DFT results

* La6CO5 [C2/m, no. 12]: DFT (PBEsol) K0 131 GPa
* Y2ScGe2 (yttrium scandium germanide) [P4/mbm, no. 127], (100)-oriented surface, 10.9 Å slab: r2SCAN meta-GGA computed band gap 0.00 eV
* intermetallic ZrPdIn5 [P4/mmm, no. 123], palladium-site nickel (Ni_{Pd}), 1 out of 4: r2SCAN meta-GGA substitutional energy 0.79 eV
* IrB (iridium boride) [Cmcm, no. 63]: HSE06 hybrid DFT density of states N(E) averaged over approximately EF ± 0.4 eV 0.079 states/eV per atom
* intermetallic Co4Pt5Cu [Cm, no. 8]: DFT (PBEsol) crystal density 16.16 g/cm³, average nearest-neighbor distance ⟨dNN⟩ 2.511 Å, unit-cell edge length a 16.18 Å, unit-cell parameter b 2.676 Å, c-axis length 6.220 Å, angle between the a and c axes of the conventional cell 103.3 deg
* intermetallic Zr8Au [I4/mmm, no. 139]: PET-OMAD-S (machine-learned potential) (remark: doubtful: it relaxed to a cell whose proportions differ from the given one's by over 8%) K0 94 GPa
* Pb3Se2Te [P-3m1, no. 164]: r2SCAN meta-GGA unit-cell edge length a 4.453 Å, c-axis length 10.90 Å
* beta-Co2P2O7(110) surface, 5.0 Å slab: r2SCAN+rVV10 largest atomic spin magnetic moment 2.619 μ_B